{"formula": "CdHg3S4", "sg": "P-43m", "xc": "PBE", "ΔH_mix relative to HgS (F-43m) and CdS (F-43m) [meV/atom]": 3.209}